Simulation summary

According to GGA-PBE, ordered GaP₀.₄As₀.₆ in R3m, No. 160 has a reciprocal of the direction-averaged inverse hole effective mass of 0.090 m₀.